DFT results

r2SCAN + spin-orbit coupling predicts that RbHfTiN3 (space group Cmcm) has a SOC-induced valence-band spin splitting of 0.00 meV, a linear spin-splitting coefficient for holes of 0.00 eV Å, a SOC-induced conduction-band spin splitting of 0.00 meV and a spin-splitting strength α in the conduction band of 0.00 eV Å.
r2SCAN predicts that Ba2PtSi3 (space group Fmmm) has a ρλ product along the least favorable axis of 69.9 ×10⁻¹⁶ Ω m².
r2SCAN+rVV10 predicts that BaPd4Bi12 (space group Im-3) (remark: metallic, and in good metals electrons carry most of the heat) has a ratio of bulk modulus to shear modulus of 3.69, a speed of longitudinal sound waves of 3.00 km s⁻¹, a vt of 1.34 km s⁻¹, an average elastic wave velocity vm of 1.51 km s⁻¹, a TD of 147 K and a minimum lattice thermal conductivity κ_min of 0.34 W/(m K).
r2SCAN gives Ti2CuBi3 (space group P-4m2) a density of states at the Fermi level of 0.67 per eV per atom.